Computed values

r2SCAN+rVV10 on rescaled r2SCAN geometries predicts that Cl trapped at a vacancy of Au in AuAl2 [Fm-3m] (Cl next to 8 Al, including the vacancy's formation, Cl taken from Cl2 gas, removed Au referred to the pure element) (remark: not checked against measurements) has a solution energy E_sol excluding zero-point energy of 2.30 eV.
ωB97M-V/SMD//B3LYP-D4 gives the second transition state in the aqueous oxidation of the Si-Si bond of SiH2(OH)-Si(SiH3)2GeH3 (a cluster model of SiGe) by peracetic acid (3 further explicit waters, etchant at 1 mol/L, multistep oxidation; at this point: Si-O forms, Si-Si breaks and O-O breaks) a Wiberg bond order between the central Si and the leaving Si of 0.74, an IAO charge on the central Si atom of 1.02 e and a partial charge on the leaving silicon from intrinsic atomic orbital analysis of -0.18 e.
r2SCAN+rVV10 predicts that the Wulff shape of tetragonal (P42/nmc) HfO2 (indexed on the primitive cell, with water at a chemical potential of -1.5 eV from a free molecule's energy at 0 K, built from the faces (001), (100), (101), (110), (112)) (remark: not checked against measurements) has an area share of the (101) faces of 55 %, an area share of the (001) faces of 4 %, an area share of the (110) faces of 15 %, an area share of the (100) faces of 6 % and an area share of the (112) faces of 20 %.
ωB97M-V//ωB97X-D3(BJ) predicts that the gas-phase dissociative electron attachment e⁻ + MoCp2H → MoCp2⁻ + H (remark: not checked against measurements) has a thermochemical onset at 0 K of 2.16 eV.